{"formula": "ordered PdTe1.5S0.5", "sg": "No. 164", "case": "species: S, start: crystal", "xc": "r²SCAN+rVV10", "relative mass loss Δm/m_0 for full S removal [%]": 5.1}